[HSE06] orthorhombic FeLiGeO4 (#74): calculated lowest direct bandgap = 2.95 eV
[r2SCAN] hexagonal zirconium iron boride (ZrFe4B) (#191): lightness (L*) = 80, CIELAB a* (+ red, − green) = 1, b* coordinate in CIELAB colour space = 3, CIELAB chroma = 3